Computed values

Compound & Space group & Case & Theory & Remark & Result \\
\hline
non-crystalline InGaZnO$_{4}$ & - & Ga atom (bonded to 4 O; 3.96 Å from the defect) at an O vacancy holding one H (charge +1; as H on metal; the missing O was bonded to 2 Ga and 1 Zn; nearest metals Zn at 2.2 Å, Ga at 2.2 Å, Ga at 2.4 Å, Zn at 2.8 Å and Ga at 3.2 Å) & DFT-r2SCAN & not checked against measurements; a learned potential made the glass; without the cell's charged background, about 0.2 eV higher per unit of positive charge; with the core hole its sign may differ & Ga 1s BE shift (initial state only) vs. mean Ga BE of the defect-free film -0.12 eV; Ga 1s binding energy shift in the initial-state approximation, relative to the same atom without the defect -0.03 eV \\
trigonal SiO$_{2}$ (silica) & P3$_{1}$21 & α-quartz structure, in tension along [10-10], other stresses relaxed & DFT-r2SCAN & - & lateral strain in the [$\bar{1}$2$\bar{1}$0] direction at 1% elongation -0.2 %; lateral strain in the [$\bar{1}$2$\bar{1}$0] direction at 2.5% elongation -0.4 %; lateral strain in the [$\bar{1}$2$\bar{1}$0] direction at 5% elongation -0.8 %; lateral strain in the [$\bar{1}$2$\bar{1}$0] direction at 7.5% elongation -1.1 %; lateral strain in the [$\bar{1}$2$\bar{1}$0] direction at 8.8% elongation -1.3 %; lateral strain in the [$\bar{1}$2$\bar{1}$0] direction at 10% elongation -1.6 % \\
initially bare Si(100), with buckled dimers (p(2×2)), then modified (added HF: 3.4 per nm²) & - & recoil ejection of SiF from the surface, kick along the outward normal to the group SiF as a whole, which has 3 Si-Si bonds to the surface and whose Si lies 1.51 Å below the highest atom, 1.18 nm² cell at 0 K & PBEsol on r2SCAN geometries & the same calculation in r2SCAN missed its lab check on differences between elements' cohesive energies & unrelaxed removal energy of neutral SiF (all atoms fixed) 6.39 eV \\
a free-standing (111) film of 2 cation layers cut from polar orthorhombic (Pca21) HfO2 & - & polar axis c, with 1 × (OH⁻ added on the positive face and H⁺ added on the negative face) per 45 Å² cell & LDA on r2SCAN+rVV10 geometries & not checked against measurements; sensitive to the arrangement of H & vacuum level difference between the polar faces (positive minus negative) 0.71 eV \\
bare Ru(0001) & - & surface Ru atom (bonded to 9 Ru, and to O of the adsorbate; 0.1 Å above the adsorbate-free surface's top heavy atom; one of 2 alike) beside the adsorbed product of the step MoO2Cl2 → MoO2Cl* + Cl*, coverage 0.99 per nm² & r2SCAN ΔSCF on r2SCAN+rVV10 geometries & its lab check passed, but had no case like this; the product may have lower forms & Ru 3d5/2 core-level binding energy relative to E$_{F}$ (calibrated against one experimental peak) 279.90 eV; ΔE$_{B}$(Ru 3d5/2) relative to the substrate line -0.10 eV; initial-state part of BE(Ru 3d5/2) − BE(substrate Ru 3d5/2) -0.05 eV; screening component of the substrate-referenced ruthenium 3d5/2 binding-energy shift -0.05 eV \\
SnS-type monolayer SnS & - & at -2% biaxial strain, uniform polarization reversal at fixed lattice, s is the path length over all atoms & r2SCAN+rVV10 & not checked against measurements & energy at s = 0.12 Å relative to the initial state 14.8 meV per 4-atom cell; energy at s = 0.26 Å relative to the initial state 50.2 meV per 4-atom cell; energy at s = 0.38 Å relative to the initial state 63.7 meV per 4-atom cell; energy at s = 0.47 Å relative to the initial state 60.0 meV per 4-atom cell; energy at s = 0.6 Å relative to the initial state 54.1 meV per 4-atom cell \\
cubic Mo (molybdenum) & Im$\bar{3}$m & in tension along [111], other stresses relaxed & DFT-r2SCAN & this method missed its lab check; in r2SCAN an instability sets in before the peak & ideal tensile strength σ$_{ideal}$ at the first Cauchy stress maximum 32.2 GPa; ratio of theoretical strength to Young's modulus (σ$_{th}$/E) 0.120 \\